{"compound": "gas-phase dissociative electron attachment e⁻ + ZrCl(OEt) → ZrCl + OEt⁻", "method": "r2SCAN-D4//ωB97X-D3(BJ)", "remark": "not checked against measurements; a ground state's spin is unsure", "reaction threshold energy from thermochemistry at 0 K [eV]": 3.48}
{"compound": "the reaction Mo(NH3)I* → Mo(NH2)(HI)* on Mo/N-terminated β-Mo2N(001)", "method": "optB88-vdW//rev-vdW-DF2", "remark": "this method puts whole depositions too far uphill", "energy of reaction with all species adsorbed separately [eV]": 1.32}